Computed values

CsNbN2 [Fd-3m], n-type carriers
functional: r2SCAN with spin–orbit coupling
S (600 K, doping 1e+18 cm⁻³): -543 uV/K
S (600 K, doping 1e+19 cm⁻³): -346 uV/K
S (600 K, doping 1e+20 cm⁻³): -168 uV/K
S (600 K, doping 1e+21 cm⁻³): -76 uV/K

Al3BC [P63/mmc], electrons
functional: r2SCAN with spin–orbit coupling
remark: The undoped crystal's own electrons and holes change the coefficient by 10 μV/K or more up to 10¹⁹ per cm³ at 900 K, and the second set's often at heavier doping and lower temperature too. Those values hang on the gap, and on giving electrons and holes the same relaxation time. r2SCAN usually makes a gap too narrow. HSE06 gives these bands a gap of 0.99 eV
S (600 K, doping 1e+18 cm⁻³): -531 uV/K
S (600 K, doping 1e+19 cm⁻³): -340 uV/K
S (600 K, doping 1e+20 cm⁻³): -160 uV/K
S (600 K, doping 1e+21 cm⁻³): -60 uV/K

ordered Mg0.5Zn0.5Te [P3m1], n-type carriers
functional: r2SCAN with spin–orbit coupling
S (600 K, doping 1e+18 cm⁻³): -346 uV/K
S (600 K, doping 1e+19 cm⁻³): -165 uV/K
S (600 K, doping 1e+20 cm⁻³): -59 uV/K

K3Y(BO3)2 [Pnnm], n-type carriers
functional: HSE06 with spin–orbit coupling
S (600 K, doping 1e+18 cm⁻³): -510 uV/K
S (600 K, doping 1e+19 cm⁻³): -314 uV/K
S (600 K, doping 1e+20 cm⁻³): -136 uV/K

antimony trisulfide (Sb2S3) [P21/c], p-type transport
functional: HSE06 with spin–orbit coupling
S (600 K, doping 1e+18 cm⁻³): 691 uV/K
S (600 K, doping 1e+19 cm⁻³): 493 uV/K
S (600 K, doping 1e+20 cm⁻³): 298 uV/K
S (600 K, doping 1e+21 cm⁻³): 122 uV/K

cubic zinc indium sulfide [Fd-3m], n-type carriers
functional: HSE06 with spin–orbit coupling
S (600 K, doping 1e+18 cm⁻³): -359 uV/K
S (600 K, doping 1e+19 cm⁻³): -182 uV/K
S (600 K, doping 1e+20 cm⁻³): -117 uV/K

yttrium(III) selenide (Y2Se3) [Fddd], n-type carriers
functional: r2SCAN with spin–orbit coupling
S (600 K, doping 1e+18 cm⁻³): -591 uV/K
S (600 K, doping 1e+19 cm⁻³): -393 uV/K
S (600 K, doping 1e+20 cm⁻³): -204 uV/K
S (600 K, doping 1e+21 cm⁻³): -59 uV/K

K3ZnH5 [I4/mcm], p-type transport
functional: r2SCAN with spin–orbit coupling
S (600 K, doping 1e+18 cm⁻³): 706 uV/K
S (600 K, doping 1e+19 cm⁻³): 508 uV/K
S (600 K, doping 1e+20 cm⁻³): 313 uV/K
S (600 K, doping 1e+21 cm⁻³): 134 uV/K

AlSiCN [P3m1], p-type transport
functional: r2SCAN with spin–orbit coupling
S (600 K, doping 1e+18 cm⁻³): 694 uV/K
S (600 K, doping 1e+19 cm⁻³): 496 uV/K
S (600 K, doping 1e+20 cm⁻³): 300 uV/K
S (600 K, doping 1e+21 cm⁻³): 121 uV/K

Y6WO12 [R-3], holes
functional: r2SCAN with spin–orbit coupling
S (600 K, doping 1e+18 cm⁻³): 823 uV/K
S (600 K, doping 1e+19 cm⁻³): 624 uV/K
S (600 K, doping 1e+20 cm⁻³): 426 uV/K
S (600 K, doping 1e+21 cm⁻³): 227 uV/K

ordered Ba1.5Sr0.5CaWO6 [P1], n-type carriers
functional: r2SCAN with spin–orbit coupling
S (600 K, doping 1e+18 cm⁻³): -696 uV/K
S (600 K, doping 1e+19 cm⁻³): -498 uV/K
S (600 K, doping 1e+20 cm⁻³): -302 uV/K
S (600 K, doping 1e+21 cm⁻³): -119 uV/K

K2NaAlP2 [Ibam], n-type carriers
functional: r2SCAN with spin–orbit coupling
S (600 K, doping 1e+18 cm⁻³): -590 uV/K
S (600 K, doping 1e+19 cm⁻³): -393 uV/K
S (600 K, doping 1e+20 cm⁻³): -205 uV/K
S (600 K, doping 1e+21 cm⁻³): -77 uV/K